Computed values

r²SCAN run on ScZr3N (Pm-3m, #221) finished: formation energy = -0.77 eV/atom
r²SCAN run on Zr3Cu3O (Fd-3m, #227) finished: formation energy = -0.92 eV/atom